DFT results

We ran EV93 on SrBi2SnO6 (R3) (-2.4% isotropic strain within the (10-10) plane) (remark: doubtful: the cells may differ in a second way, such as a distortion that only some of them made, so their differences needn't come from the stated change) and found that its calculated band gap is 3.34 eV.
We ran HSE06 hybrid DFT on Sc4C3 (I-43d) ((110)-plane biaxial strain: -2.4%, cell clamped out of plane) and found that its calculated band gap is 0.84 eV.
We ran HSE06 hybrid DFT on KZnN3O6 (R3) (using the KCdN3O6 cell parameters) and found that its calculated band gap is 4.15 eV.
When LiZrCoPb (F-43m) is calculated with r2SCAN+rVV10, the calculated band gap is 1.07 eV.
When NaCu2LaAs2 (P-3m1) (using the NaCu2LaP2 cell parameters) is calculated with HSE06 hybrid DFT, the calculated band gap is 0.00 eV.
When BNH2 (P43212) (at 2 GPa) is calculated with HISS, the calculated band gap is 6.61 eV.
We ran HISS on Fe2CoNi4 (Imm2) and found that its calculated band gap is 0.00 eV.
We ran HSE03 on Ca4Cu8SnGeAs6 (I-42m) and found that its calculated band gap is 0.00 eV.
We ran DFT (PBEsol) on Be5Fe (F-43m) (+3% uniaxial strain along [001], other dimensions held) and found that its calculated band gap is 0.00 eV.
We ran HSE12 on rock-salt SnTe (Fm-3m) (-0.8% uniaxial strain along [001]) and found that its calculated band gap is 0.27 eV. Experiment gives unstrained SnTe (Fm-3m) a band gap of 0.18 eV.
We ran HSE06 hybrid DFT on BaAg2SiS3Se (Cm) and found that its calculated band gap is 1.84 eV.
When NbCu (P4/nmm) is calculated with HSE06 hybrid DFT, the calculated band gap is 0.00 eV.
When In4GaAlN3As3 (Cm) is calculated with HSE06 hybrid DFT, the calculated band gap is 0.00 eV.
When Zr3Te (I-4) is calculated with HSE06 hybrid DFT, the calculated band gap is 0.00 eV.
We ran DFT-LDA on C8H7SbSe2 (P2_1) and found that its calculated band gap is 0.19 eV.
When MgCdHg2Se4 (P3m1) (P3m1 ordered phase, 40% dissimilar pairs) is calculated with HSE06 hybrid DFT, the calculated band gap is 0.84 eV.